r²SCAN run on Zr2FeCo3 [R-3m] finished: interband imaginary permittivity ε″ at 3 eV = 20, interband imaginary permittivity ε″ at 5 eV = 8.3
r²SCAN run on In1 Ru5 Zr4 [#123] finished: interband imaginary permittivity ε″ at 3 eV = 22, interband imaginary permittivity ε″ at 5 eV = 14
r²SCAN run on Ga1 Sn2 Zr6 [#189] finished: interband imaginary permittivity ε″ at 3 eV = 17, interband imaginary permittivity ε″ at 5 eV = 7.1
r²SCAN run on In2 N1 Ni6 [#123] finished: interband imaginary permittivity ε″ at 0.5 eV = 43, interband imaginary permittivity ε″ at 0.75 eV = 54, interband imaginary permittivity ε″ at 1 eV = 43, interband imaginary permittivity ε″ at 1.25 eV = 31, interband imaginary permittivity ε″ at 1.5 eV = 20, interband imaginary permittivity ε″ at 2 eV = 14
r²SCAN run on C15 Laves phase BaPd2 finished: interband imaginary permittivity ε″ at 0.5 eV = 8.4, interband imaginary permittivity ε″ at 0.75 eV = 22, interband imaginary permittivity ε″ at 1 eV = 16, interband imaginary permittivity ε″ at 1.25 eV = 16, interband imaginary permittivity ε″ at 1.5 eV = 18, interband imaginary permittivity ε″ at 2 eV = 24
r²SCAN run on Ba2 Nb1 O6 Pd1 [#225] finished: interband imaginary permittivity ε″ at 3 eV = 1.4, interband imaginary permittivity ε″ at 5 eV = 5.9
r²SCAN run on Zr2SnC MAX phase [P63/mmc] finished: interband imaginary permittivity ε″ at 0.5 eV = 22, interband imaginary permittivity ε″ at 0.75 eV = 29, interband imaginary permittivity ε″ at 1 eV = 23, interband imaginary permittivity ε″ at 1.25 eV = 17, interband imaginary permittivity ε″ at 1.5 eV = 17, interband imaginary permittivity ε″ at 2 eV = 16
r²SCAN run on Ir1 La2 Pt1 Zn1 [#129] finished: interband imaginary permittivity ε″ at 3 eV = 15, interband imaginary permittivity ε″ at 5 eV = 7.4
r²SCAN run on Ga1 P1 V6 [#200] finished: interband imaginary permittivity ε″ at 0.5 eV = 83, interband imaginary permittivity ε″ at 0.75 eV = 51, interband imaginary permittivity ε″ at 1 eV = 45, interband imaginary permittivity ε″ at 1.25 eV = 45, interband imaginary permittivity ε″ at 1.5 eV = 30, interband imaginary permittivity ε″ at 2 eV = 31
r²SCAN run on Cu1 Fe1 Mn2 N1 [#123] finished: interband imaginary permittivity ε″ at 3 eV = 13, interband imaginary permittivity ε″ at 5 eV = 8.5
r²SCAN run on Au1 Ge1 Si1 [#38] finished: interband imaginary permittivity ε″ at 3 eV = 15, interband imaginary permittivity ε″ at 5 eV = 9.3
r²SCAN run on LiBa3Os2O9 [P63/mmc] finished: interband imaginary permittivity ε″ at 0.5 eV = 1.2, interband imaginary permittivity ε″ at 0.75 eV = 0.34, interband imaginary permittivity ε″ at 1 eV = 0.65, interband imaginary permittivity ε″ at 1.25 eV = 5.8, interband imaginary permittivity ε″ at 1.5 eV = 3.5, interband imaginary permittivity ε″ at 2 eV = 6.3
r²SCAN run on Hf2ZrRu5B2 [P4/mbm] finished: interband imaginary permittivity ε″ at 0.5 eV = 55, interband imaginary permittivity ε″ at 0.75 eV = 36, interband imaginary permittivity ε″ at 1 eV = 21, interband imaginary permittivity ε″ at 1.25 eV = 15, interband imaginary permittivity ε″ at 1.5 eV = 14, interband imaginary permittivity ε″ at 2 eV = 20
r²SCAN run on MgZn4Al [F-43m] finished: interband imaginary permittivity ε″ at 3 eV = 7.7, interband imaginary permittivity ε″ at 5 eV = 1.5
r²SCAN run on Ag1 Zn1 Zr4 [#123] finished: interband imaginary permittivity ε″ at 3 eV = 15, interband imaginary permittivity ε″ at 5 eV = 6.7
r²SCAN run on ordered ZrZnIn0.5Ga0.5 [#187] finished: interband imaginary permittivity ε″ at 3 eV = 15, interband imaginary permittivity ε″ at 5 eV = 10
r²SCAN run on Ca2Ag5Zn12 [R-3m] finished: interband imaginary permittivity ε″ at 0.5 eV = 148, interband imaginary permittivity ε″ at 0.75 eV = 101, interband imaginary permittivity ε″ at 1 eV = 60, interband imaginary permittivity ε″ at 1.25 eV = 40, interband imaginary permittivity ε″ at 1.5 eV = 22, interband imaginary permittivity ε″ at 2 eV = 13
r2SCAN+rVV10 run on CsRbTlBi [Imm2] finished: interband imaginary permittivity ε″ at 0.5 eV = 0.02, interband imaginary permittivity ε″ at 0.75 eV = 5.8, interband imaginary permittivity ε″ at 1 eV = 10, interband imaginary permittivity ε″ at 1.25 eV = 15, interband imaginary permittivity ε″ at 1.5 eV = 11, interband imaginary permittivity ε″ at 2 eV = 6.3
r²SCAN run on Au1 C2 Sb1 Sc4 [#187] finished: interband imaginary permittivity ε″ at 3 eV = 11, interband imaginary permittivity ε″ at 5 eV = 6.7
r²SCAN run on Fe1 Ga2 Pd1 [#123] finished: interband imaginary permittivity ε″ at 0.5 eV = 16, interband imaginary permittivity ε″ at 0.75 eV = 17, interband imaginary permittivity ε″ at 1 eV = 18, interband imaginary permittivity ε″ at 1.25 eV = 20, interband imaginary permittivity ε″ at 1.5 eV = 23, interband imaginary permittivity ε″ at 2 eV = 25
r²SCAN run on Ca6 Pd1 Pt2 [#71] finished: interband imaginary permittivity ε″ at 0.5 eV = 17, interband imaginary permittivity ε″ at 0.75 eV = 27, interband imaginary permittivity ε″ at 1 eV = 30, interband imaginary permittivity ε″ at 1.25 eV = 32, interband imaginary permittivity ε″ at 1.5 eV = 29, interband imaginary permittivity ε″ at 2 eV = 15
r²SCAN run on Np1 O6 Pt1 Rb2 [#139] finished: interband imaginary permittivity ε″ at 0.5 eV = 5.9, interband imaginary permittivity ε″ at 0.75 eV = 8.7, interband imaginary permittivity ε″ at 1 eV = 5.9, interband imaginary permittivity ε″ at 1.25 eV = 1.9, interband imaginary permittivity ε″ at 1.5 eV = 3.0, interband imaginary permittivity ε″ at 2 eV = 6.8
r²SCAN run on V4WRh [C2/m] finished: interband imaginary permittivity ε″ at 0.5 eV = 89, interband imaginary permittivity ε″ at 0.75 eV = 59, interband imaginary permittivity ε″ at 1 eV = 56, interband imaginary permittivity ε″ at 1.25 eV = 49, interband imaginary permittivity ε″ at 1.5 eV = 44, interband imaginary permittivity ε″ at 2 eV = 33
r²SCAN run on Nb [#194] finished: interband imaginary permittivity ε″ at 3 eV = 20, interband imaginary permittivity ε″ at 5 eV = 15
r²SCAN run on B2 Ba3 Pt1 Rh6 [#166] finished: interband imaginary permittivity ε″ at 0.5 eV = 84, interband imaginary permittivity ε″ at 0.75 eV = 56, interband imaginary permittivity ε″ at 1 eV = 45, interband imaginary permittivity ε″ at 1.25 eV = 28, interband imaginary permittivity ε″ at 1.5 eV = 18, interband imaginary permittivity ε″ at 2 eV = 14
r²SCAN run on Sc2Co3Sn [P63/mmc] finished: interband imaginary permittivity ε″ at 0.5 eV = 46, interband imaginary permittivity ε″ at 0.75 eV = 43, interband imaginary permittivity ε″ at 1 eV = 44, interband imaginary permittivity ε″ at 1.25 eV = 35, interband imaginary permittivity ε″ at 1.5 eV = 27, interband imaginary permittivity ε″ at 2 eV = 22
r²SCAN run on Hf3CN2 [Immm] finished: interband imaginary permittivity ε″ at 3 eV = 2.2, interband imaginary permittivity ε″ at 5 eV = 6.3
r²SCAN run on La3Ga3Al2 [Cmcm] finished: interband imaginary permittivity ε″ at 0.5 eV = 61, interband imaginary permittivity ε″ at 0.75 eV = 40, interband imaginary permittivity ε″ at 1 eV = 30, interband imaginary permittivity ε″ at 1.25 eV = 23, interband imaginary permittivity ε″ at 1.5 eV = 21, interband imaginary permittivity ε″ at 2 eV = 18
r²SCAN run on Ag1 Ca4 Ga1 [#123] finished: interband imaginary permittivity ε″ at 0.5 eV = 61, interband imaginary permittivity ε″ at 0.75 eV = 24, interband imaginary permittivity ε″ at 1 eV = 23, interband imaginary permittivity ε″ at 1.25 eV = 21, interband imaginary permittivity ε″ at 1.5 eV = 13, interband imaginary permittivity ε″ at 2 eV = 5.2
r²SCAN run on As1 Nb1 Ti1 [#62] finished: interband imaginary permittivity ε″ at 3 eV = 16, interband imaginary permittivity ε″ at 5 eV = 9.7
r²SCAN run on SrCuGa [P213] finished: interband imaginary permittivity ε″ at 0.5 eV = 54, interband imaginary permittivity ε″ at 0.75 eV = 40, interband imaginary permittivity ε″ at 1 eV = 22, interband imaginary permittivity ε″ at 1.25 eV = 27, interband imaginary permittivity ε″ at 1.5 eV = 34, interband imaginary permittivity ε″ at 2 eV = 19
r²SCAN run on Ag10 Ga1 Mg6 [#162] finished: interband imaginary permittivity ε″ at 0.5 eV = 125, interband imaginary permittivity ε″ at 0.75 eV = 54, interband imaginary permittivity ε″ at 1 eV = 27, interband imaginary permittivity ε″ at 1.25 eV = 16, interband imaginary permittivity ε″ at 1.5 eV = 12, interband imaginary permittivity ε″ at 2 eV = 12